At the HSE06+D3(BJ) level, an O vacancy with added F near the interface of amorphous Al2O3 on monolayer WSe2 (within non-crystalline Al2O3, 1.7 Å from interface no. 1) (remark: one site in one model; shallow levels aren't counted; includes a wider rearrangement of the stack) shows a lowest-energy charge state when the Fermi level lies at the monolayer WSe2 valence-band edge of 1 e and a lowest-energy charge state when the Fermi level is at the conduction band edge of the WSe2 monolayer of -1 e. At the TASK level, W on Hf's site near the interface of amorphous HfO2 on monolayer WSe2 (3.4 Å into the amorphous HfO2 from interface 1, at a site bonded to 6 O) (remark: one site in one model; shallow levels aren't counted) shows a lowest-energy charge state when the Fermi level lies at the monolayer WSe2 valence-band edge of 2 e and a lowest-energy charge state when the Fermi level is at the conduction band edge of the WSe2 monolayer of 0.00 e.